First-principles data

Within r²SCAN, Zr2PtAu (space group P2_1/m) is found to have a field gradient Vzz (Pt) of 24.6 ×10²¹ V/m², a field gradient's asymmetry (Pt) of 0.32, a field gradient Vzz (Au) of 27.7 ×10²¹ V/m², a field gradient's asymmetry (Au) of 0.36, a quadrupole coupling size (Au) of 366 MHz and a highest NQR line (Au) of 187 MHz.

PtCu3 (space group I4/mmm) was studied in r²SCAN, where its field gradient Vzz (Pt) equals 2.28 ×10²¹ V/m² and its field gradient's asymmetry (Pt) equals 0.00.

Within r²SCAN+U, HgPuRuO6 (space group C2/c) is found to have a field gradient Vzz (Hg) of -37.9 ×10²¹ V/m², a field gradient's asymmetry (Hg) of 0.27, a quadrupole coupling size (Hg) of 355 MHz and a highest NQR line (Hg) of 179 MHz.

Within r²SCAN, Ba2IrPdGe (space group P4/nmm) is found to have a field gradient Vzz (Ir) of 0.73 ×10²¹ V/m², a field gradient's asymmetry (Ir) of 0.00, a quadrupole coupling size (Ir) of 14.5 MHz and a highest NQR line (Ir) of 7.24 MHz.

Within r²SCAN, Sc5IrZn4 (space group P4/mmm) is found to have a field gradient Vzz (Ir) of -7.48 ×10²¹ V/m², a field gradient's asymmetry (Ir) of 0.00, a quadrupole coupling size (Ir) of 148 MHz and a highest NQR line (Ir) of 73.8 MHz.

Within r²SCAN+rVV10, Hg(PF6)Br (space group P1) is found to have a field gradient Vzz (Hg) of -31.9 ×10²¹ V/m², a field gradient's asymmetry (Hg) of 0.33, a quadrupole coupling size (Hg) of 299 MHz and a highest NQR line (Hg) of 152 MHz.

Within r²SCAN, PtAu4 (space group Cmmm) is found to have a field gradient Vzz (Pt) of -1.52 ×10²¹ V/m² and a field gradient's asymmetry (Pt) of 0.39.

Sr3Mg2 (space group R-3c) was studied in r²SCAN, where its field gradient Vzz (Sr) equals -1.09 ×10²¹ V/m², its field gradient's asymmetry (Sr) equals 0.73, its quadrupole coupling size (Sr) equals 8.03 MHz, its highest NQR line (Sr) equals 1.28 MHz, its field gradient Vzz (Mg) equals -0.18 ×10²¹ V/m² and its field gradient's asymmetry (Mg) equals 0.30.

GaSnIrS2 (space group Cm) was studied in r²SCAN, where its field gradient Vzz (Ir) equals 7.20 ×10²¹ V/m², its field gradient's asymmetry (Ir) equals 0.30, its quadrupole coupling size (Ir) equals 142 MHz and its highest NQR line (Ir) equals 72.1 MHz.

Within r²SCAN, MnP-type iridium monosilicide is found to have a field gradient Vzz (Ir) of 26.2 ×10²¹ V/m², a field gradient's asymmetry (Ir) of 0.15, a quadrupole coupling size (Ir) of 517 MHz, a highest NQR line (Ir) of 260 MHz and a field gradient's asymmetry (Si) of 0.18.

LaYAu2Si2 (space group P-3m1) was studied in r²SCAN, where its field gradient Vzz (Au) equals 42.9 ×10²¹ V/m², its field gradient's asymmetry (Au) equals 0.00, its quadrupole coupling size (Au) equals 568 MHz and its highest NQR line (Au) equals 284 MHz.

IrPdB (space group P21/m) was studied in r²SCAN, where its field gradient Vzz (Ir) equals -25.1 ×10²¹ V/m², its field gradient's asymmetry (Ir) equals 0.35, its quadrupole coupling size (Ir) equals 496 MHz, its highest NQR line (Ir) equals 253 MHz and its field gradient's asymmetry (Pd) equals 0.65.

Pb2OsO5 (space group Immm) was studied in r²SCAN, where its field gradient Vzz (Pb) equals 4.13 ×10²¹ V/m², its field gradient's asymmetry (Pb) equals 0.17, its field gradient Vzz (Os) equals 6.77 ×10²¹ V/m², its field gradient's asymmetry (Os) equals 0.69, its quadrupole coupling size (Os) equals 141 MHz and its highest NQR line (Os) equals 75.8 MHz.

Within r²SCAN, HfPt5Zn4 (space group P4/mmm) is found to have a field gradient Vzz (Hf) of -6.09 ×10²¹ V/m², a quadrupole coupling size (Hf) of 496 MHz and a highest NQR line (Hf) of 106 MHz.

Sr8Ir2In (space group C2/m) was studied in r²SCAN, where its field gradient Vzz (Ir) equals 4.06 ×10²¹ V/m², its field gradient's asymmetry (Ir) equals 0.70, its quadrupole coupling size (Ir) equals 80.2 MHz and its highest NQR line (Ir) equals 43.2 MHz.

Within r²SCAN, HfRhPt (space group P6_3/mmc) is found to have a field gradient Vzz (Pt) of -14.3 ×10²¹ V/m² and a field gradient's asymmetry (Pt) of 0.00.

Within r²SCAN, GdLuHg2 (space group P4/mmm) is found to have a field gradient Vzz (Gd) of -2.12 ×10²¹ V/m², a quadrupole coupling size (Gd) of 65.0 MHz and a highest NQR line (Gd) of 32.5 MHz.

La2IrAgIn (space group P2_1/m) was studied in r²SCAN, where its field gradient Vzz (Ir) equals -39.5 ×10²¹ V/m², its field gradient's asymmetry (Ir) equals 0.75, its quadrupole coupling size (Ir) equals 780 MHz and its highest NQR line (Ir) equals 425 MHz.

Nb2AuC (space group R3m) was studied in r²SCAN, where its field gradient Vzz (Au) equals -35.0 ×10²¹ V/m², its field gradient's asymmetry (Au) equals 0.00, its quadrupole coupling size (Au) equals 463 MHz, its highest NQR line (Au) equals 232 MHz and its field gradient Vzz (C) equals 0.11 ×10²¹ V/m².

Sr4AgAuN (space group Cmcm) was studied in r²SCAN, where its field gradient Vzz (Au) equals 7.15 ×10²¹ V/m², its field gradient's asymmetry (Au) equals 0.22, its quadrupole coupling size (Au) equals 94.6 MHz and its highest NQR line (Au) equals 47.7 MHz.

Within r²SCAN, Y4Co (space group Fdd2) is found to have a field gradient Vzz (Co) of -1.34 ×10²¹ V/m², a field gradient's asymmetry (Co) of 0.80, a quadrupole coupling size (Co) of 13.6 MHz and a highest NQR line (Co) of 2.72 MHz.

Within r²SCAN, NaHg2GaF8 (space group P2/m) is found to have a field gradient Vzz (Hg) of -6.93 ×10²¹ V/m² and a field gradient's asymmetry (Hg) of 0.69.

La3Au2Zn (space group P4/mmm) was studied in r²SCAN, where its field gradient Vzz (Au) equals -3.06 ×10²¹ V/m², its field gradient's asymmetry (Au) equals 0.00, its quadrupole coupling size (Au) equals 40.4 MHz and its highest NQR line (Au) equals 20.2 MHz.

CaHg3 (space group P6_3/mmc) was studied in r²SCAN, where its field gradient Vzz (Hg) equals 9.27 ×10²¹ V/m², its field gradient's asymmetry (Hg) equals 0.16, its quadrupole coupling size (Hg) equals 86.8 MHz and its highest NQR line (Hg) equals 43.6 MHz.